Simulation summary

Compound; Case; Method; Remark; Result
an O vacancy with added 2 H near the interface of SiO2 on 4H-SiC(11-20); 0.6 Å into the amorphous SiO2 from interface 1; r2SCAN meta-GGA; "one site in one model; one charge is only metastable; the passivant doesn't stay bonded at the defect; a nearby site is lower; a lower state of another sort isn't counted; the same calculation in HSE06 missed its lab check"; transition level above valence band of 4H-SiC (+4/+2) -1.77 eV
a C dangling bond (backed by three Si) with added F near the interface of Al2O3 on 4H-SiC(0001); 1.0 Å into the 4H-SiC from interface 2, the C face, (000-1), of 4H-SiC against Al2O3; HISS; "one site in one model; a lower structure may be missing; the passivant doesn't stay bonded at the defect; the defect moves or rebonds away from this site; its depth differs with its charge; the same calculation in HSE06 missed its lab check"; transition level above valence band of 4H-SiC (0/-1) 1.10 eV